DFT results

When Co₃Si (Fm3̄m) (lattice fixed to that of Ru₃Si) is calculated with PBEsol+SOC, the net magnetic moment μ is 1.11 Bohr magnetons per atom.
We ran HSE06 hybrid DFT on Ir₆CrTi (P4/mmm) and found that its net magnetic moment μ is 0.19 Bohr magnetons per atom.
When AuCu3-type Pb₃U is calculated with HSE06 hybrid DFT, the net magnetic moment μ is 0.00 Bohr magnetons per atom.
When EuNiGa6 (P4/mmm) is calculated with HSE06 hybrid DFT, the net magnetic moment μ is 0.88 Bohr magnetons per atom.
We ran r2SCAN meta-GGA on CoFeTiGe (F4̄3m) and found that its net magnetic moment μ is 0.25 Bohr magnetons per atom.
When Fe₂BC (P6̄m2) is calculated with EV93, the net magnetic moment μ is 0.08 Bohr magnetons per atom.
When PuS (Pm-3m) is calculated with DFT (PBEsol), the net magnetic moment μ is 2.92 Bohr magnetons per atom.
When Heusler AlCo₂Ti (ε_[001] = +3%, uniaxial) is calculated with DFT (PBEsol), the net magnetic moment μ is 0.21 Bohr magnetons per atom. Measurements on unstrained AlCo2Ti (L2_1 Heusler, Fm-3m) find a saturation moment per atom of 0.185 μB.